First-principles data

formula & space group & system & functional & remark & electron effective mass [electron masses] \\
\hline
BrCl3MoO & P1 & - & rev-vdW-DF2 & - & 1.41 \\
CdPbSe2 & P6_3mc & - & DFT (PBEsol) & - & 0.26 \\
S6TiZr2 & C2/m & - & r2SCAN+D3(BJ) & doubtful & 0.78 \\
P2PdS6 & C2 & 2D sheet, N = 3 layers & DFT-LDA & - & 0.58 \\
FeSi-type OsSi & P213 & - & DFT (PBEsol) & doubtful: two programs disagree under PBEsol & 1.55 \\
Ca2O12Pd2SeTe & C2 & - & r2SCAN+D3(BJ)-ATM & - & 2.76 \\
Al2CaTe4 & P4/nbm & - & r2SCAN meta-GGA & - & 0.28 \\
ordered Ba0.25Sr0.75O2 & Pmm2 & - & vdW-DF-cx & - & 1.43 \\
AsCaK & P4/nmm & - & r2SCAN+D3(BJ) & - & 0.26 \\
O8Pd3Zn2 & C2/m & - & HISS & - & 0.90 \\
AlPS4 & C2/m & - & BLYP+D3 & - & 0.61 \\
AuMgRbTe2 & Cmme & - & HSE06 hybrid DFT & doubtful & 0.33 \\
ordered Sn0.5Ge0.5SSe & Cm & 2D sheet, N = 2 layers & PBEsol+D3(BJ) & doubtful: the gap is so narrow that the bands may be inverted & 0.35 \\
HfS2Se10Zr5 & P1 & - & rev-vdW-DF2 & doubtful: the gap is so narrow that the bands may be inverted & 0.45 \\
TiSnPtS6 & Cm & - & rVV10 & doubtful & 1.50 \\
AlGaInP3 & Cmc2_1 & - & DFT (PBEsol) & - & 0.20 \\